Calculated properties

Q: What does PBEsol on r2SCAN+rVV10 geometries give for a free-standing (001) slab of polar orthorhombic (Pca21) Hf0.5Zr0.5O2 with 6 cation layers (polar axis along [001], Hf and Zr ordered in alternate layers, 1×2 supercell, OH⁻ and H⁺ adsorbed on the positive and negative faces respectively, 2 of each per 53 Å²) (remark: not checked against measurements)?
A: The specific surface energy (mean of both faces, relative to the crystal and free H2O at 0 K) is 1.12 J/m2, the formation energy relative to monoclinic P21/c bulk and gas-phase H2O at 0 K is 364.8 meV per cation and the parent bulk phase energy with the monoclinic (P21/c) bulk set to zero is 55.8 meV per cation.

Task: estimate the LDA on r2SCAN+rVV10 geometries result for a free-standing ZrO2 slab (parent phase: tetragonal P42/nmc, orientation: (101), cation layers: 5) (orientation referred to a 3.6 Å × 3.6 Å × 5.2 Å cell, in-plane strain εxx = εyy = +3%, uncovered faces) (remark: not checked against measurements; it may have no barrier to the lower form; only metastable).
Answer: specific surface energy (mean of both faces, relative to the equally strained crystal) 1.52 J/m2, E − E_bulk(monoclinic P21/c, unstrained) 585.3 meV per cation and abs(E_vac(top face) − E_vac(bottom face)) 0.00 eV

Q: What does PBEsol on r2SCAN+rVV10 geometries give for a free-standing (110) film of 6 cation layers cut from tetragonal (P42/nmc) HfO2 (indexed on a 3.6 × 3.6 × 5.2 Å cell, with 2 × (O replaced by NH) on each face per 26 Å² cell) (remark: not checked against measurements; it may have no barrier to the lower form; only metastable)?
A: The specific surface energy (mean of both faces, relative to the crystal and free NH3 and H2O at 0 K) is 3.07 J/m2 and the relative energy ΔE with the bulk m-phase (P21/c) and isolated NH3 and H2O at 0 K as reference states is 966.0 meV per cation.

Task: estimate the one-shot HSE06 on r2SCAN+rVV10 orbitals and geometries result for a free-standing (110) film of 4 cation layers cut from rutile (P42/mnm) TiO2 (2×1 cell, with 2 × (O replaced by 2 F) on each face per 38 Å² cell) (remark: not checked against measurements).
Answer: specific surface energy (mean of both faces, relative to the crystal and free HF and H2O at 0 K) -0.47 J/m2, formation energy of the F-substituted slab from the clean slab and HF with loss of H2O, per O replaced by 2 F (negative if favourable) -1.119 eV and ionisation energy change ΔIE from the bare film (bulk band-edge reference, two-face average) 1.36 eV